Simulation summary

wurtzite GaN (P63mc), vacancy of Ga next to a vacancy of N, net spin 1 μB at charge -1 and 0 μB at charge -2 by r2SCAN (remark: such barriers missed their lab check, and real ones can be far lower) -> classical electron capture barrier at charge -1 from the configuration coordinate diagram 0.11 eV, Marcus-theory energy barrier to electron capture, initial charge -1 0.22 eV, hole capture barrier from Marcus theory (initial charge state -2) 0.50 eV
one In atom filling a single Mo vacancy 1.5 Å beneath the Si-terminated (110) facet of Mo3Si, relaxed In position: off-site by BEEF-vdW on rescaled rev-vdW-DF2 geometries (remark: the same calculation in rev-vdW-DF2 missed its lab check on pure metals) -> ΔE for host + InH3(g) → host with In in place of one Mo + 3/2 H2(g) + Mo(s) -0.55 eV, energy of the impurity at this site relative to the same kind of site 4.1 Å deep (negative means more stable here) -1.48 eV
the aqueous cleavage of the Ge-Si bond of Ge(OSiH3)3-SiH3 (a cluster model of SiGe under its native oxide) by HF, 3 further explicit waters, etchant at 1 mol/L, direct path with no adduct by LC-ωPBE-D3(BJ)/SMD//B3LYP-D4 (remark: this method missed its lab check) -> ΔGRC relative to isolated reactants (T = 25 °C) 27.8 kJ/mol, ΔG‡ relative to separated reactants (Ge–F forming, Ge–Si breaking, 4 H transfers, 25 °C) 199.6 kJ/mol, G_rel of the product complex (25 °C, reference: infinitely separated reactants) 10.7 kJ/mol
Si2H6* + I* → SiH3SiH2* + HI* on Cu(111) by harmonic transition-state theory on rev-vdW-DF2 (remark: this method missed its lab check on barriers; an adsorbate has partly split; close to its periodic image, so may depend on the cell's size; only an estimate, as no saddle converged) -> log10 of the forward rate coefficient in s⁻¹ per surface site at 200 °C, for unit coverages of the reactants -2.4, log10 of the forward rate coefficient in s⁻¹ per surface site at 300 °C, for unit coverages of the reactants 0.3, log10 of the forward rate coefficient in s⁻¹ per surface site at 400 °C, for unit coverages of the reactants 2.2
zirconium monosilicide (No. 63), 0.2 at% Si above stoichiometry by RPBE + transition-state theory with r2SCAN vibrations (remark: the same calculation in r2SCAN missed its lab check on diffusion in compounds; a lower path may exist) -> diffusion activation energy Q of Zr along [100] for net transport, not tracer diffusion, at 300 °C 3.07 eV, base-10 logarithm of the net-transport diffusion coefficient of zirconium along [100], as distinct from its tracer value, in cm²/s at 100 °C -46.9, base-10 logarithm of the net-transport diffusion coefficient of zirconium along [100], as distinct from its tracer value, in cm²/s at 300 °C -32.5, base-10 logarithm of the net-transport diffusion coefficient of zirconium along [100], as distinct from its tracer value, in cm²/s at 400 °C -28.4
isolated slab of 3 cation layers cleaved from bulk rutile SnO2 (P42/mnm) along the (110) plane, clean slab by PBEsol on r2SCAN+rVV10 geometries (remark: not checked against measurements) -> surface energy γ (mean of both faces) 1.21 J/m², energy relative to bulk rutile (P42/mnm) 540.7 meV per cation, abs(E_vac(top face) − E_vac(bottom face)) 0.00 eV
a-InGaZnO4 at a low density of 5.24 g/cm³, Zn atom (bonded to 4 O; 2.89 Å from the defect) at an O vacancy holding two H (charge 0; as two H on metals; the missing O was bonded to 2 Ga and 1 Zn; nearest metals Ga at 1.7 Å, Ga at 1.9 Å, Zn at 3.4 Å, In at 3.9 Å and Ga at 4.1 Å) by LAK on r2SCAN geometries (remark: such values missed their lab check; a learned potential made the glass) -> zinc-67 quadrupolar coupling C_Q -19.3 MHz
isolated neutral He–Br atom pair, lowest-energy state found, separate α and β spatial orbitals by scalar-relativistic r2SCAN -> ⟨S^2⟩ at 0.3 Å separation 0.75, ⟨S^2⟩ at 0.35 Å separation 0.75, ⟨S^2⟩ at 0.4 Å separation 0.75, ⟨S^2⟩ at 0.45 Å separation 0.75, ⟨S^2⟩ at 0.5 Å separation 0.75, ⟨S^2⟩ at 0.6 Å separation 0.75
rock-salt magnesium monoxide, complex formed by a missing Mg atom and a missing O atom (VMg–VO), charge state -2 by r2SCAN (remark: leaves out electrons in basins with no nucleus) -> average net Bader charge of 3 magnesium atoms at a distance of 4.4 Å from the defect centre 1.66 e
MnP-type nickel monosilicide (No. 62) by LAK (remark: not checked against measurements) -> a-axis ρ₀λ figure of merit in the constant-mean-free-path approximation 10.8 ×10⁻¹⁶ Ω m², b-axis ρ₀λ figure of merit in the constant-mean-free-path approximation 13.2 ×10⁻¹⁶ Ω m², ρ₀λ product along c (constant mean free path approximation) 14.5 ×10⁻¹⁶ Ω m², (ρ₀λ)_avg, average over transport directions, constant mean free path 12.6 ×10⁻¹⁶ Ω m²
wurtzite aluminium nitride, complex formed by Sc substituting for Al and a H interstitial (Sc_Al–H_i), Cs-symmetric defect, net charge -1 by r2SCAN -> mean H–Al distance (defect H to 2 Al neighbours) 1.775 Å, net μ_spin 0 μB
layered hexagonal GaN alloyed with Mg and Zr (16.7% and 16.7% of the cation sublattice, respectively), flat layers imposed, fully relaxed, single Ga32Mg8Zr8N48 SQS by r2SCAN+rVV10 -> mean Bader net atomic charge on gallium 1.68 e, mean Bader net atomic charge on magnesium 1.71 e, mean Bader net atomic charge on zirconium 2.32 e, mean Bader net atomic charge on nitrogen -1.79 e
wz-AlN:In (25 at.% of cations) with In in unbroken [0001] columns, σ = 0, Al36In12N48 supercell, monodomain by r2SCAN (remark: not checked against measurements) -> stiffness matrix element C11 344 GPa, stiffness matrix element C12 132 GPa, stiffness matrix element C13 102 GPa, stiffness matrix element C33 343 GPa, stiffness matrix element C44 98 GPa
Σ15 (5-12)[11-2] symmetric tilt grain boundary in fcc Au by LAK + Landauer transport (remark: the same calculation in r2SCAN missed its lab check) -> resistance–area product (RA) 0.202 fΩ m², mean reflection coefficient for electrons 15.2 %, Landauer conductance per unit cross-sectional area 0.7504 ×10¹⁵ S/m²
the gas-phase reaction Pt(acac)2 → Pt(acac)(CH3) + CH3C(O)CHCO, acac: acetylacetonate by CCSD(T)//PBE0-D3(BJ) (remark: the same calculation in ωB97M-V missed its lab check on main-group barriers; the saddle lies below the separated products; a bond opens before this saddle, over an unknown barrier) -> enthalpy barrier at 298 K for one step 186.3 kJ/mol
free-standing (111) slab of monoclinic (P21/c) HfO2 with 5 cation layers, O → NH substitution, 4 per 49 Å² on each side by r2SCAN+rVV10 (remark: not checked against measurements) -> mean d(M–O_2c) at the surface 1.99 Å, mean QTAIM charge of surface O with 2 nearest-neighbour cations -1.28 e, mean d(M–O_3c) at the surface 2.12 Å, mean QTAIM charge of surface O with 3 nearest-neighbour cations -1.32 e, mean d(M–O_4c) at the surface 2.21 Å, mean QTAIM charge of surface O with 4 nearest-neighbour cations -1.34 e